First-principles data

Compound, Symmetry, System, Theory, Remark, Result
tetragonal CrFeCo2, P4/mmm, "neutral Fe monovacancy, 32-atom host supercell", r2SCAN, doubtful, largest local spin magnetic moment μ_spin 3.055 μ_B
trigonal PbVAsO6 (11-20) surface, P312, thickness t = 5.0 Å, r²SCAN+rVV10, -, ionization energy 8.04 eV